Computed values

cubic Ni₆RuZn in Fm3̄m was studied in r²SCAN, where its average volume per atom equals 11.3 Å3/atom.
Within r2SCAN+U+rVV10, NiMoO4 in Cmcm is found to have a calculated electronic band gap of 3.59 eV. As measured, NiMoO4 (C2/m) has a band gap of 2.0 eV.
Within r²SCAN, monoclinic BeCo₂SiY₂ in C2/m is found to have a ΔH_f of -0.28 eV atom⁻¹.
cubic RaS₅Si₂ in Fd3̄m was studied in r²SCAN, where its calculated density equals 3.47 g/cm^3, its decomposition energy (negative if stable) equals -32 meV atom⁻¹ and its E_coh equals 4.46 eV atom⁻¹.
Within HSE06, as a correction to r2SCAN, a (1̄12) slab of triclinic HfO₅Sc₂ in P1̄ (against: GaAs) is found to have an ionization energy (HSE06) of 7.51 eV and an E_vac − E_C (HSE06) of 1.79 eV.
tetragonal ordered Hf₀.₂Zr₀.₈N in I4/m was studied in r²SCAN, where its bulk modulus equals 267 GPa.
cubic Cu₃GaMg₂ in P4₁32 (slab: large) was studied in r²SCAN, where its r2SCAN-calculated hydrogen adsorption energy ΔE_H equals -0.59 eV.
Within r²SCAN, orthorhombic AlCoSm in Pnma is found to have a calculated density of 7.04 g/cm^3, a decomposition energy (negative if stable) of 74 meV atom⁻¹ and a density of states at the Fermi level of 0.57 per eV per atom.